DFT results

1. HfO₆Pb₂Sn (C2/m): DFT-LDA lowest optical-branch frequency at the BZ center (negative for an imaginary mode) -32.41 1/cm